First-principles data

Q: What does GGA-PBEsol give for the (100) surface of GdAlO3 perovskite (Pnma) (10.6 Å film)?
A: The conduction band minimum below the vacuum level is 3.23 eV.

Q: What does HSE06+D3 give for a 2D slab of Hf2S3Te (No. 12) (2L)?
A: The conduction band minimum below the vacuum level is 4.83 eV.